DFT results

At the r²SCAN+rVV10 level, the reaction RuCpEt(CO)2 → Ru(C5H5)Et(CO)* + CO* (RuCpEt(CO)2 = dicarbonyl(cyclopentadienyl)(ethyl)ruthenium) on clean cobalt (0001) surface (surface cell area 0.84 nm²) shows a transition-state Bader charge of the reacting Co atom of 0.03 e, a transition-state Bader charge of the reacting Ru atom of 0.65 e and a transition-state Bader charge of the reacting C atom of 0.64 e.